Calculations on the reaction Ru(dmbd)(CO)3* → Ru(dmbd)(CO)2* + CO* on Al-terminated RuAl(100) precovered with 6.2 CH3 per nm² (1.61 nm² cell, dmbd: 2,3-dimethylbutadiene) with rev-vdW-DF2 (remark: the barrier may be too high, as the path starts above the reactants' lowest state; a lower path may have been missed; DFT didn't follow the whole path) yield a Ru-C bond length in the transition state (breaking bond) of 2.07 angstrom, a transition-state imaginary-mode wavenumber with immobile slab atoms, sign dropped of 40 cm-1, a net QTAIM charge on the adsorbate in the transition state of -1.26 e and a ZPE correction to the forward barrier of -0.06 eV.
Calculations on the reaction Ru(CH3)Cp(CO)2* → Ru(CH3)Cp(CO)* + CO* on Ru(0001) precovered with 1.9 (Cp) per nm² (simulation cell of 1.59 nm² in the surface plane) with rev-vdW-DF2 yield a Ru-C bond length in the transition state (breaking bond) of 2.46 angstrom, a transition-state imaginary-mode wavenumber with immobile slab atoms, sign dropped of 59 cm-1, a net QTAIM charge on the adsorbate in the transition state of -0.87 e and a ZPE correction to the forward barrier of -0.03 eV.